compound; symmetry; case; method; result
tetragonal calcium titanium oxide perovskite; -; -1.5% strain applied along the [001] axis; SCAN; "hole mass (harmonic mean over directions) 1.887 m_e; energy relative to the unstrained cell 3.096 meV/atom; uniaxial stress, positive in tension -5.447 GPa"
V2MoSe4Te2; P3m1; on the lattice of Ta2MoSe4Te2; HSE06; "density of states within about 0.2 eV of the Fermi level 0.199 states/eV per atom; spin polarisation near the Fermi level 60.06 %; largest spin moment on one atom 1.371 μB"
monoclinic Ni₄Au₂Ag₃; No. 12; -; EAM (force field); bulk modulus 137 GPa
tetragonal InMnGe; No. 129; -; PBEsol; "density of states within about 0.2 eV of the Fermi level 0.591 states/eV per atom; spin polarisation near the Fermi level 10.49 %; shear modulus (Hill average) 50.27 GPa; Young's modulus (Hill average) 127.6 GPa; elastic constant C11 133.1 GPa; elastic constant C12 80.95 GPa"
orthorhombic CsRbAu₂SSe; No. 38; -; BLYP+D3; mean electron mass 0.40 electron masses
stannite Ag₂ZnSiSe₄; -; -; PBEsol; computed band gap 0.39 eV
tetragonal FeAg₈; No. 139; -; r2SCAN; "density 10.04 g/cm³; mean distance to the nearest neighbour 2.846 Å; lattice constant a 8.688 Å; lattice constant c 4.027 Å; mean distance from the Fe site to its 12 nearest neighbours 2.851 Å"
rhombohedral In₇As₃Sb₄; No. 146; -; PBEsol+D3(BJ); computed band gap 0.00 eV